## SnS2 [I-42d], (110) surface, 5.7 Å film
LDA results
surface formation energy: 0.31 J/m^2

## Li2AlInSe4 [I-4]
PET-OMAD-S (machine-learned potential) results
ΔE_f: -0.95 eV/atom

## Mg2ZnO3 [P-3m1], (10-10) surface, 10.4 Å film
PBE+rVV10L results
IP: 4.01 eV

## hexagonal TaInSe2 [P-6m2], (11-20) slab, thickness t = 5.1 Å
PBEsol results
mean density of states in a window of roughly ±0.2 eV centred on E_F: 0.523 states/eV per atom